formula & space group & method & result \\
\hline
tetragonal BaBr2Cl4 & I422, no. 97 & r²SCAN, of the electrons alone & index of refraction 2.021 \\
orthorhombic Sc2Mo3O12 & - & r²SCAN, of the electrons alone, at long wavelengths & index of refraction 1.784; birefringence magnitude 0.031 \\
rhombohedral AgTaO3 & R-3c, no. 167 & r²SCAN, of the electrons alone, at long wavelengths & index of refraction 2.432; birefringence magnitude 0.007 \\